{"formula": "VSc3O6", "sg": "R-3, rhombohedral", "xc": "HSE", "largest site-resolved magnetic moment [μ_B]": 1.55, "saturation magnetization [T]": 0.20, "energy of the lowest non-ferromagnetic order relative to the ferromagnetic state [meV per magnetic atom]": 3}
{"formula": "CrNb9O7", "sg": "P4/mmm", "xc": "r2SCANh", "remark": "the magnetic order is undecided", "largest site-resolved magnetic moment [μ_B]": 2.31, "saturation magnetization [T]": 0.03, "energy of the lowest non-ferromagnetic order relative to the ferromagnetic state [meV per magnetic atom]": -31}
{"formula": "MnIr3O8", "sg": "Immm", "xc": "r²SCAN", "remark": "the magnetic order is undecided", "largest site-resolved magnetic moment [μ_B]": 2.46, "saturation magnetization [T]": 0.20, "modulus of the electron spin polarization P(EF) [%]": 45, "energy of the lowest non-ferromagnetic order relative to the ferromagnetic state [meV per magnetic atom]": -1.1}
{"formula": "V2PdMgO6", "sg": "P1, triclinic", "xc": "r²SCAN", "largest site-resolved magnetic moment [μ_B]": 0.70, "saturation magnetization [T]": 0.00, "energy of the lowest non-ferromagnetic order relative to the ferromagnetic state [meV per magnetic atom]": -4}
{"formula": "Ti4NiMgN6", "sg": "C2/m, monoclinic", "xc": "r²SCAN", "remark": "the magnetic order is undecided", "largest site-resolved magnetic moment [μ_B]": 0.73, "saturation magnetization [T]": 0.06, "modulus of the electron spin polarization P(EF) [%]": 13, "energy of the lowest non-ferromagnetic order relative to the ferromagnetic state [meV per magnetic atom]": 0.0}
{"formula": "AlMn2Ge2", "sg": "Cmce, orthorhombic", "xc": "r²SCAN", "largest site-resolved magnetic moment [μ_B]": 2.76, "saturation magnetization [T]": 0.81, "modulus of the electron spin polarization P(EF) [%]": 30, "energy of the lowest non-ferromagnetic order relative to the ferromagnetic state [meV per magnetic atom]": 10}
{"formula": "CrAuAl2", "sg": "Cmmm", "xc": "r²SCAN", "largest site-resolved magnetic moment [μ_B]": 2.62, "saturation magnetization [T]": 0.00, "modulus of the electron spin polarization P(EF) [%]": 0.00}
{"formula": "AlMn2TaC2", "sg": "P6_3/mmc, hexagonal", "xc": "r²SCAN", "largest site-resolved magnetic moment [μ_B]": 1.99, "saturation magnetization [T]": 0.00, "modulus of the electron spin polarization P(EF) [%]": 0.00, "energy of the lowest non-ferromagnetic order relative to the ferromagnetic state [meV per magnetic atom]": -49}
{"formula": "VCrNi2", "sg": "I-4m2", "xc": "r²SCAN", "largest site-resolved magnetic moment [μ_B]": 2.63, "saturation magnetization [T]": 0.82, "modulus of the electron spin polarization P(EF) [%]": 7, "energy of the lowest non-ferromagnetic order relative to the ferromagnetic state [meV per magnetic atom]": 117}
{"formula": "ZrPdCoO6", "sg": "P2_1/c, monoclinic", "xc": "r2SCAN+U", "largest site-resolved magnetic moment [μ_B]": 0.83, "saturation magnetization [T]": 0.00, "energy of the lowest non-ferromagnetic order relative to the ferromagnetic state [meV per magnetic atom]": -3}
{"formula": "Ca3Mn2Ni4As6", "sg": "I4/mmm", "xc": "r²SCAN", "largest site-resolved magnetic moment [μ_B]": 3.79, "saturation magnetization [T]": 0.00, "modulus of the electron spin polarization P(EF) [%]": 0.00, "energy of the lowest non-ferromagnetic order relative to the ferromagnetic state [meV per magnetic atom]": -332}
{"formula": "ZnCu3O4", "sg": "P-4m2, tetragonal", "xc": "r²SCAN", "largest site-resolved magnetic moment [μ_B]": 0.61, "saturation magnetization [T]": 0.00, "energy of the lowest non-ferromagnetic order relative to the ferromagnetic state [meV per magnetic atom]": -39}
{"formula": "RuZrCu2O6", "sg": "C2/m, monoclinic", "xc": "r²SCAN", "largest site-resolved magnetic moment [μ_B]": 0.95, "saturation magnetization [T]": 0.09, "modulus of the electron spin polarization P(EF) [%]": 15, "energy of the lowest non-ferromagnetic order relative to the ferromagnetic state [meV per magnetic atom]": -11}
{"formula": "V6Ti2LaSr7O24", "sg": "R-3m, rhombohedral", "xc": "r²SCAN", "remark": "the magnetic order is undecided", "largest site-resolved magnetic moment [μ_B]": 0.91, "saturation magnetization [T]": 0.18, "modulus of the electron spin polarization P(EF) [%]": 100, "energy of the lowest non-ferromagnetic order relative to the ferromagnetic state [meV per magnetic atom]": 2}
{"formula": "NiSc2O4", "sg": "Fd-3m", "xc": "r2SCAN+U", "largest site-resolved magnetic moment [μ_B]": 1.72, "saturation magnetization [T]": 0.00, "energy of the lowest non-ferromagnetic order relative to the ferromagnetic state [meV per magnetic atom]": -1}
{"formula": "RuBiO5", "sg": "P-1, triclinic", "xc": "r2SCAN+rVV10", "largest site-resolved magnetic moment [μ_B]": 0.44, "saturation magnetization [T]": 0.00, "energy of the lowest non-ferromagnetic order relative to the ferromagnetic state [meV per magnetic atom]": -9}
{"formula": "WBi2O7", "sg": "P2, monoclinic", "xc": "r2SCAN+rVV10", "largest site-resolved magnetic moment [μ_B]": 0.60, "saturation magnetization [T]": 0.00, "energy of the lowest non-ferromagnetic order relative to the ferromagnetic state [meV per magnetic atom]": -4}
{"formula": "MgSc3Si", "sg": "Amm2, orthorhombic", "xc": "r²SCAN", "remark": "the magnetic order is undecided", "largest site-resolved magnetic moment [μ_B]": 0.50, "saturation magnetization [T]": 0.23, "modulus of the electron spin polarization P(EF) [%]": 11, "energy of the lowest non-ferromagnetic order relative to the ferromagnetic state [meV per magnetic atom]": -1}
{"formula": "V3BaNS4", "sg": "Cm, monoclinic", "xc": "r²SCAN", "largest site-resolved magnetic moment [μ_B]": 1.56, "saturation magnetization [T]": 0.07, "modulus of the electron spin polarization P(EF) [%]": 1}
{"formula": "Co2TcB", "sg": "Cmcm, orthorhombic", "xc": "r²SCAN", "largest site-resolved magnetic moment [μ_B]": 1.44, "saturation magnetization [T]": 1.00, "modulus of the electron spin polarization P(EF) [%]": 4, "energy of the lowest non-ferromagnetic order relative to the ferromagnetic state [meV per magnetic atom]": 17}
{"formula": "RuY2O7", "sg": "P-1, triclinic", "xc": "r2SCAN+rVV10", "remark": "the magnetic order is undecided", "largest site-resolved magnetic moment [μ_B]": 1.57, "saturation magnetization [T]": 0.00, "energy of the lowest non-ferromagnetic order relative to the ferromagnetic state [meV per magnetic atom]": -18}
{"formula": "In2IrCo3Ti2", "sg": "P4/nmm, tetragonal", "xc": "r²SCAN", "largest site-resolved magnetic moment [μ_B]": 1.41, "saturation magnetization [T]": 0.11, "modulus of the electron spin polarization P(EF) [%]": 32, "energy of the lowest non-ferromagnetic order relative to the ferromagnetic state [meV per magnetic atom]": -23}
{"formula": "Be7Fe6", "sg": "R-3m, rhombohedral", "xc": "r²SCAN", "largest site-resolved magnetic moment [μ_B]": 2.78, "saturation magnetization [T]": 1.36, "modulus of the electron spin polarization P(EF) [%]": 13, "energy of the lowest non-ferromagnetic order relative to the ferromagnetic state [meV per magnetic atom]": 105}
{"formula": "AlMnCoO4", "sg": "Imma, orthorhombic", "xc": "r2SCAN+U", "largest site-resolved magnetic moment [μ_B]": 3.36, "saturation magnetization [T]": 0.00, "energy of the lowest non-ferromagnetic order relative to the ferromagnetic state [meV per magnetic atom]": -42}
{"formula": "Cr2SrLi2Se5", "sg": "P1, triclinic", "xc": "r²SCAN", "remark": "the magnetic order is undecided", "largest site-resolved magnetic moment [μ_B]": 2.95, "saturation magnetization [T]": 0.33, "energy of the lowest non-ferromagnetic order relative to the ferromagnetic state [meV per magnetic atom]": 0.0}
{"formula": "MnIrB", "sg": "Pnma", "xc": "r²SCAN", "largest site-resolved magnetic moment [μ_B]": 3.58, "saturation magnetization [T]": 0.00, "modulus of the electron spin polarization P(EF) [%]": 0.00, "energy of the lowest non-ferromagnetic order relative to the ferromagnetic state [meV per magnetic atom]": -173}
{"formula": "InThMo2N5", "sg": "P4/mmm", "xc": "r²SCAN", "remark": "the magnetic order is undecided", "largest site-resolved magnetic moment [μ_B]": 0.32, "saturation magnetization [T]": 0.00, "modulus of the electron spin polarization P(EF) [%]": 0.00, "energy of the lowest non-ferromagnetic order relative to the ferromagnetic state [meV per magnetic atom]": -4}
{"formula": "WMnSrO6", "sg": "P2/c, monoclinic", "xc": "r2SCAN+U", "largest site-resolved magnetic moment [μ_B]": 2.49, "saturation magnetization [T]": 0.00, "energy of the lowest non-ferromagnetic order relative to the ferromagnetic state [meV per magnetic atom]": -12}
{"formula": "MnCu", "sg": "P4/mmm", "xc": "r²SCAN", "largest site-resolved magnetic moment [μ_B]": 3.81, "saturation magnetization [T]": 0.00, "modulus of the electron spin polarization P(EF) [%]": 0.00, "energy of the lowest non-ferromagnetic order relative to the ferromagnetic state [meV per magnetic atom]": -90}
{"formula": "Sr4C3", "sg": "P4/mmm", "xc": "r²SCAN", "remark": "the magnetic order is undecided", "largest site-resolved magnetic moment [μ_B]": 0.20, "saturation magnetization [T]": 0.07, "modulus of the electron spin polarization P(EF) [%]": 36}
{"formula": "Ni3Cu2O5", "sg": "C2/m, monoclinic", "xc": "r2SCAN+U", "largest site-resolved magnetic moment [μ_B]": 1.65, "saturation magnetization [T]": 0.00, "energy of the lowest non-ferromagnetic order relative to the ferromagnetic state [meV per magnetic atom]": -60}
{"formula": "YNb3C3", "sg": "Pm-3m", "xc": "r²SCAN", "remark": "the magnetic order is undecided", "largest site-resolved magnetic moment [μ_B]": 0.16, "saturation magnetization [T]": 0.12, "modulus of the electron spin polarization P(EF) [%]": 5, "energy of the lowest non-ferromagnetic order relative to the ferromagnetic state [meV per magnetic atom]": 4}